crystal	case	method	remark	result
stack of two oppositely oriented PtSe2 monolayers in the AbC CbA arrangement	under a vertical pressure of 2 GPa, sites lettered from the bottom, anions in capitals	HSE06-D3(BJ) on r²SCAN+rVV10 geometries	not checked against measurements; sensitive to the layer spacing, which this method didn't relax	energy (enthalpy) relative to AbC AcB stacking 342.48 meV per unit cell
an antiparallel bilayer of HfS2 in AbC CbA stacking	under a vertical pressure of 2 GPa, sites lettered from the bottom, anions in capitals	rev-vdW-DF2	not checked against measurements; sensitive to the choice of valence shells	energy (enthalpy) relative to AbC AcB stacking 122.38 meV per unit cell; interlayer spacing between the facing atomic planes 3.238 Å
180°-twisted SnS2 bilayer shifted halfway from AbC AcB to AbC BaC stacking	under a vertical pressure of 2 GPa, sites lettered from the bottom, anions in capitals	rev-vdW-DF2	not checked against measurements; sensitive to the choice of valence shells	energy (enthalpy) relative to AbC AcB stacking 39.38 meV per unit cell; interlayer spacing between the facing atomic planes 2.793 Å
180°-twisted SnSe2 bilayer shifted halfway from AbC AcB to AbC BaC stacking	under a vertical pressure of 1 GPa, sites lettered from the bottom, anions in capitals	rev-vdW-DF2	not checked against measurements; sensitive to the choice of valence shells	energy (enthalpy) relative to AbC AcB stacking 38.57 meV per unit cell; interlayer spacing between the facing atomic planes 2.873 Å